Compound & Symmetry & Case & Theory & Remark & Stiffness of the softest long-wavelength acoustic wave (at 17.5% shear strain) [GPa] & Stiffness of the softest long-wavelength acoustic wave (at 21% shear strain) [GPa] & Stiffness of the softest long-wavelength acoustic wave (at 24.5% shear strain) [GPa] \\
\hline
MgO & Fm-3m & in shear on (111) along [1-10], other stresses relaxed & r2SCAN & past the first instability in r2SCAN & 36.0 & 19.1 & 3.0 \\